Q: What does PET-OMat-S (machine-learned potential) give for AuCuSn2 (P-31m) (-1.2% uniaxial strain along [1-100])?
A: The strain-induced change in total energy is 0.828 meV/atom and the applied uniaxial stress (σ > 0 for tension) is -0.954 GPa.